{"compound": "atomic O on the bare rutile SnO2(110) surface", "system": "adsorbate density 0.78 nm^-2", "method": "r2SCAN+rVV10", "shortest interfacial O-Sn bond, adsorbate O to substrate Sn [Å]": 2.10, "shortest bond from adsorbate O to surface O [Å]": 1.47}